Calculated properties

## RuCuAl2 [P4/mmm]
PBE results
formation energy: -0.51 eV/atom

## rhombohedral Ti₅CN₄ [R3̄m], -1% isotropic strain within the (0001) plane
PET-OMAD-S (machine-learned potential) results
volume: 9.3 Å³/atom

## hexagonal WNbP₂Cl₂ [P6̄m2], lattice parameters set to WCrP₂Cl₂ values
PBE results
density of states within about 0.2 eV of the Fermi level: 0.518 states/eV per atom

## Cs2AgYCl6 [Fm-3m], +4.5% uniaxial strain along [001]
PET-MAD-S 1.6 (machine-learned potential) results
volume: 31.6 Å³/atom

## WHfSe4, sheet
rSCAN results
work function: 5.80 eV

## tetragonal LuFe₂B₂C [I4/mmm]
PET-OMat-S (machine-learned potential) results
elastic constant C44: 55.51 GPa
Poisson's ratio (Hill average): 0.296
longitudinal speed of sound in a polycrystal: 5.902 km/s
transverse speed of sound in a polycrystal: 3.178 km/s
elastic Debye temperature: 478.4 K

## tetragonal Ba₃ZrTi₂O₉ [P4mm], uniaxial strain ∥ [100]: +1.2%
PBEsol results
remark: doubtful
hole mass (harmonic mean over directions): 1.278 m_e

## GaAl2N3 [Immm], +2% biaxial strain in the (001) plane
SevenNet-l3i5+D3(BJ) (machine-learned potential) results
volume: 8.9 Å³/atom

## monoclinic InGa₃Sb₃As [Cm]
LDA results
elastic Debye temperature: 257.1 K

## trigonal WMoSSe₃ [P3m1]
GFN1-xTB (tight binding) results
mean electron effective mass: 1.25 m_e

## tetragonal Ba₂ZrTiO₆ [P4/mmm], at p = 8 GPa
PBEsol results
remark: doubtful
hole mass (harmonic mean over directions): 1.129 m_e

## orthorhombic ordered Sn₀.₂₅Si₀.₇₅C [Amm2], uniaxial strain ∥ [100]: -1.6%
GFN1-xTB (tight binding) results
mean electron effective mass: 0.42 m_e